Calculated properties

compound	space group	theory	compression modulus [GPa]
Si3As4	I-42m, No. 121	r2SCAN+rVV10	64
YFe2Si2	I4/mmm, No. 139	PBEsol	154
Sn(SCN)F	Pnma, No. 62	r2SCAN+rVV10	18
CdSb4Se7	P-3m1, No. 164	r2SCAN+rVV10	39